DFT results

Compound & System & Theory & Reacting C-H distance at the transition state [Å] & Reacting H-W distance at the transition state [Å] & Reacting C-W distance at the transition state [Å] \\
\hline
bare tungsten(110) & reaction Hf(NMe2)4 → C8H23HfN4* + H* (by C-H scission; Hf(NMe2)4 = tetrakis(dimethylamido)hafnium) at a full inhibitor layer of 1,3-dimethylimidazol-2-ylidene (bound by IMe → C5H7N2* + ½ H2; 3.4 per nm²), less one molecule per cell,, surface cell area 1.48 nm² & r²SCAN+rVV10 & 1.50 & 1.83 & 2.51 \\